Computed values

## MnSn(10-11) surface [P6/mmm], 7.4 Å film
optB86b-vdW results
vacuum work function: 4.48 eV

## CuMnFe4O8 [F-43m], neutral Fe vacancy (V_Fe), 28-atom cell
r²SCAN results
DOS near EF (about ±0.4 eV): 0.376 states/eV per atom
degree of spin polarisation around EF: 89.96 %
total spin magnetic moment of the cell: 40 Bohr magnetons
max. atomic spin moment ms: 4.048 Bohr magnetons